Computed values

MACE-MPA-0 (machine-learned potential) predicts that neutral Sn on the S site (Sn_S) (site 2 of 3) in monoclinic Li2SnS3 [C2/c, #15] (pure-element reservoirs, 24-atom supercell) has a defect formation energy of 1.73 eV.